First-principles data

clean (110)-oriented NiAl surface, surface Ni atom (bonded to 6 Al and 4 Ni, and to C of the adsorbate; 0.1 Å below the adsorbate-free surface's top heavy atom) beside intact adsorbed HCOOH, coverage 1.08 per nm²
functional: r2SCAN+rVV10
shortest bond length Ni-Al: 2.41 Å
longest bond length Ni-Al: 2.68 Å
shortest bond length Ni-Ni: 2.76 Å
longest bond length Ni-Ni: 3.01 Å
bond length Ni-C (to the adsorbate): 1.96 Å